DFT results

With rev-vdW-DF2, we obtain for adsorbed 1,3-cyclohexadiene on Mo(110) at a C$_6$H$_6$ precoverage of 1.7 nm⁻² (1.75 nm² cell, chd: 1,3-cyclohexadiene) a nearest surface Mo distance from adsorbate C of 2.17 angstrom, a nearest surface Mo distance from adsorbate H of 2.14 angstrom and a maximum C–C bond distance in the adsorbate of 1.54 angstrom.